Formula  Case  Functional  Remark  Δμ_spin of the ferromagnetic slab (coated − uncoated) [μB per molecule]
bare Co(0001)  ordered monolayer of the amine C6H7N (R-NH2 → RNH2*, R = phenyl), 4.76 molecules per nm², 2 per cell  r2SCAN+rVV10 on rev-vdW-DF2 geometries  not checked against measurements; uncertain by about 0.2 μB  -0.1